DFT results

At the PBEsol on HSE06 geometries level, a Si dangling bond (backed by three C) with added F (charge 0; 0.1 Å into the 4H-SiC from the interface at the Si face (0001) of 4H-SiC; nearest its centre are Si at 0.8 Å, F at 0.8 Å and C at 2.2 Å) in a stack of model 2 of the polar SiO2/4H-SiC interfaces (remark: atoms' shifts narrowly missed their lab check; one small model of the interface) shows an initial-state Si 2p binding-energy shift caused by the defect (one atom 0.8 Å from the defect's centre) of 0.72 eV, an initial-state C 1s binding-energy shift caused by the defect (one atom 2.2 Å from the defect's centre, the lower in value of 2 sorts there) of -0.02 eV, an initial-state C 1s binding-energy shift caused by the defect (one atom 2.2 Å from the defect's centre, the higher in value of 2 sorts there) of 0.04 eV, an initial-state C 1s binding-energy shift caused by the defect (one atom 2.3 Å from the defect's centre) of 0.02 eV, an initial-state O 1s binding-energy shift caused by the defect (one atom 3.0 Å from the defect's centre) of -0.06 eV and an initial-state O 1s binding-energy shift caused by the defect (one atom 3.1 Å from the defect's centre, the lower in value of 2 sorts there) of -0.19 eV. At the RPBE on rescaled r2SCAN geometries level, a free-standing (10-10) slab, 0.7 nm thick, of Ru (ruthenium) (space group No. 194) ([0001] transport at 300 K, ordered hydrogen adlayer of 8.7 atoms per nm² on top of a slab of 6 atomic layers, each face cut at a plane of ruthenium 0.78 Å above the next plane) (remark: not checked against measurements; functionals differ widely on its moments) shows a ballistic conductance per width (Fermi level shifted by -0.2 eV) of 10.4 G₀/nm, a ballistic conductance per width (Fermi level shifted by -0.1 eV) of 10.1 G₀/nm, a ballistic conductance per width (Fermi level shifted by +0.1 eV) of 9.50 G₀/nm and a ballistic conductance per width (Fermi level shifted by +0.2 eV) of 10.8 G₀/nm.